Computed values

HSE06 hybrid DFT predicts that CuZnGaS3 (Cm) has an avg. distance from Zn to its 4 NNs of 2.357 Å.
HSE06 hybrid DFT gives Be6Hg2Mg3ZnTe12 (Cm) an avg. distance from Zn to its 4 NNs of 2.641 Å and an avg. distance from Mg to its 4 NNs of 2.729 Å.
HSE06 hybrid DFT gives ZnGa2Se3Te (C2) an avg. distance from Zn to its 4 NNs of 2.533 Å.